DFT results

- isolated neutral Si–Se diatomic system, lowest-lying state found, unrestricted orbitals: scalar-relativistic r2SCAN net unpaired electron count at an internuclear distance of 1.8 Å 0.00, net unpaired electron count at an internuclear distance of 2 Å 0.00
- gaseous WCl4, name: tungsten tetrachloride: PBE0-D3(BJ)//ωB97X-D3(BJ) (remark: the singlet is spin-contaminated, so the true gap is probably about twice this) singlet–triplet splitting ΔE<sub>ST</sub> (singlet minus triplet, no ZPE) 0.33 eV
- carborundum (space group F-43m, cubic), Si-site Sb at the (111) ISF, charge state +1: r2SCAN (VASP) (remark: not checked against measurements; uncertain by about 0.01 eV from the potential step across the fault) dopant segregation energy at the site closest to the fault plane, taken from the side of the polar fault with the lower dopant energy, negative values meaning segregation is favored 0.096 eV, dopant segregation energy at the most favorable site near the fault, taken from the side of the polar fault with the lower dopant energy, negative values meaning segregation is favored 0.024 eV
- aqueous ionization of [Cu(CH<sub>2</sub>N<sub>5</sub>)(H<sub>2</sub>O)<sub>5</sub>]⁺ to [Cu(CH<sub>2</sub>N<sub>5</sub>)(OH)(H<sub>2</sub>O)<sub>3</sub>] and H⁺ accompanied by H<sub>2</sub>O loss, ligand, in any protonation state: 5-aminotetrazolate: PBE0-D3(BJ)/SMD//B3LYP-D4 with 12 explicit outer waters (remark: the same calculation in ωB97M-V/SMD missed its lab check; the method's mean absolute error on like measurements is 2.2 log units; a structure keeps a stray imaginary mode) acid dissociation constant (pKa) at 25 °C 5.2
- the gas-phase dissociation ReO3Br⁻ → ReO3⁻ + Br: ωB97M-V//ωB97X-D3(BJ) (remark: not checked against measurements) energy change on dissociation at 0 K 1.92 eV
- L12 YPd3 (space group Pm-3m), r2SCAN structure: HSE06 hybrid DFT Sharvin conductance per unit area through the (001) plane 0.414 ×10¹⁵ S/m², Sharvin conductance per unit area through the (110) plane 0.446 ×10¹⁵ S/m², Sharvin conductance per unit area through the (111) plane 0.474 ×10¹⁵ S/m²
- TaCl<sub>3</sub> adsorbed on the Al-terminated Al<sub>3</sub>Ta(110) surface: rev-vdW-DF2 adsorption zero-point energy difference, adsorbed minus free state 0.01 eV, net Bader charge of the adsorbate -1.26 e, work function shift on adsorption at 1 adsorbate per 1.4 nm² 0.44 eV, highest harmonic vibrational frequency of the adsorbate 315 1/cm
- amorphous InGaZnO4 (cooled at 3 K/ps), Zn atom (neighbours O at 1.93, 1.98, 2.05 and 2.20 Å; nearest metal Ga at 2.78 Å; 1.87 Å from the defect) at an O vacancy (charge +1; the missing O was bonded to 1 In, 1 Ga and 2 Zn; nearest metals Zn at 1.9 Å, Ga at 2.0 Å, In at 2.5 Å, Zn at 2.9 Å and Ga at 3.7 Å): r2SCAN meta-GGA (remark: a learned potential made the glass; this form is never the stable one in HSE06) site-projected s spin magnetisation (PAW sphere) 0.008 electrons, p-projected spin density integrated over the atomic PAW sphere 0.013 electrons, spin-up minus spin-down d occupation in the atom's PAW sphere 0.023 electrons
- gas-phase silylation reaction CoCl<sub>2</sub> + SiH<sub>4</sub> → Co(SiH<sub>3</sub>)Cl + HCl: CCSD(T)//ωB97X-D3(BJ) (remark: not checked against measurements; the saddle lies below the separated products; its basis overbinds saddles with such heavy atoms, so the barrier is probably too low) activation enthalpy ΔH‡ at 298 K (quartet pathway, relative to isolated reactants) 136.3 kJ mol⁻¹
- Al-doped 4H-SiC (P6₃mc, 1.3×10²¹ cm⁻³, 2.78% of C sites substituted), periodic array of neutral dopants, site beside 4 Si (quasi-cubic), at the undoped r2SCAN lattice, site symmetry 3m: r2SCAN meta-GGA (remark: not checked against measurements; another form is close in energy, and other methods may prefer it) mean linear eigenstrain of the cell 0.834 %, lattice strain Δc/c₀ at zero stress 1.097 %, in-plane lattice strain (⊥ c) on relaxing the cell 0.703 %, lattice strain Δa/a<sub>0</sub> normalised by the number of dopant atoms per unit volume 6.21 Å³, calculated bandgap shift caused solely by the dopants' lattice strain -0.018 eV
- H:Si(111) surface, reaction BCl3(g) + H* → BCl2* + HCl(g) (exchange with a surface group; the two bonds swap partners) at a surface Si atom, lateral cell size 1.15 nm²: RPBE//r2SCAN+rVV10 (remark: not checked against measurements) activation energy from the adsorbed state 2.07 eV, E(TS) − E(separated reactants) 2.16 eV, reverse activation energy relative to the adsorbed products 1.17 eV, overall energy barrier including desorption (largest rise from any state to a subsequent one) 2.16 eV
- amorphous HfO2 with 6.7 OH per nm², reaction O-[C4H12NSi]* + HfCp2Me2 → O-Hf(C5H5)2Me* + [C4H12NSi]Me (HfCp2Me2 = bis(cyclopentadienyl)dimethylhafnium) at a full inhibitor layer of bis(dimethylamino)dimethylsilane (bound by SiMe2(NMe2)2 + H* → SiC4H12N* + C2H7N; 1.7 per nm²), less one molecule per cell,, 1.19 nm² cell, gas at 10 Pa: transition-state theory on ωB97M-V//r2SCAN+rVV10 (remark: not checked against measurements; an unconfirmed saddle; one patch of a glass that a learned potential made; other bonds change too; with estimated vibrations) common logarithm of the forward reaction rate coefficient (per second, from the adsorbed state) at 250 °C -15.8
- clean GaAs(110), reaction SiH4(g) → SiH3* + H* (dissociative adsorption; SiH3 goes to the As atom and H to the Ga atom) at two bonded surface atoms (bare Ga and bare As), 1.35 nm² cell: transition-state theory on ωB97M-V//r2SCAN+rVV10 (remark: r2SCAN+rVV10 missed its lab check on barriers; a lower path may exist) base-10 logarithm of the per-site rate (s⁻¹, per free site) of barrier crossing from the gas at 1 Torr and 400 °C -4.7, base-10 logarithm of the per-site rate (s⁻¹, per free site) of barrier crossing from the gas at 1 Torr and 550 °C -3.2, base-10 logarithm of the per-site rate (s⁻¹, per free site) of barrier crossing from the gas at 1 Torr and 700 °C -2.1, log10 k (s⁻¹) for barrier crossing from the adsorbed state, 400 °C 1.9, log10 k (s⁻¹) for barrier crossing from the adsorbed state, 550 °C 3.8, log10 k (s⁻¹) for barrier crossing from the adsorbed state, 700 °C 5.1
- scandium trialuminide (space group Pm-3m, cubic), (110) cleavage, L12 structure: r2SCAN meta-GGA (remark: this method missed its lab check; leaves out plastic flow and lattice trapping) lowest mode-I Griffith critical stress intensity K<sub>G</sub> among all crack-front directions 0.79 MPa m^0.5, maximum Griffith mode-I fracture toughness over crack-front directions 0.80 MPa m^0.5
- (101)-oriented alpha-cristobalite SiO<sub>2</sub> with 4.9 Q3 Si-OH surface sites per nm², band of the Si-O stretch of OH bonded to Si (mixed with the motion of the slab's own bonds; the higher in wavenumber of 2 such; one mode per cell) at the reacting site after the step O-SiH2I* + H2O → O-SiH2(OH)* + HI (earlier: SiH2I2 binds at O-H and loses I as HI), A<sub>cell</sub> = 1.6 nm²: rev-vdW-DF2 (remark: not checked against measurements; the product may have lower forms) surface-normal component of the infrared intensity per cell 110 km/mol
- O in hcp Ti at the symmetric tilt grain boundary with boundary plane (10-11) and rotation axis [1-210], one impurity atom per 0.78 nm²: GGA-PBEsol (remark: only its sign in r2SCAN was checked against measurements; the host has moments that may be an artifact) Rice-Wang change in cleavage work per impurity atom (negative when embrittling), impurity at its minimum-energy site on either cleaved surface -0.25 eV